| crystal | system | functional | remark | EB(O 1s) (adsorbate-free surface E_vac = 0, calibrated to one experimental line) [eV] | O 1s core-level shift with respect to the substrate line [eV] |
|---|---|---|---|---|---|
| OH-terminated amorphous Al2O3 (7.2 OH nm⁻²) | surface O atom (bonded to H and 2 Al; donating an H bond to O; 2.5 Å below the adsorbate-free surface's top heavy atom) beside intact adsorbed InMe3, θ = 0.90 nm⁻² | HSE06 ΔSCF on r2SCAN+rVV10 geometries | its lab check passed, but had no case like this; one small patch, and a learned potential made the glass; the surface is metastable, as it has a lower form; at best metastable, as a reacted form is lower; a bond of the surface opens | 537.76 | 1.77 |
| OH-terminated amorphous InGaZnO4 (6.9 OH nm⁻²) | surface O atom (bonded to 3 Ga; 2.6 Å below the adsorbate-free surface's top heavy atom) beside intact adsorbed AlMe2Cl, θ = 0.86 nm⁻² | PBEsol ΔSCF on r2SCAN+rVV10 geometries | its lab check passed, but had no case like this; one small patch, and a learned potential made the glass; the surface is metastable, as it has a lower form; a bond of the surface opens | 535.10 | 0.45 |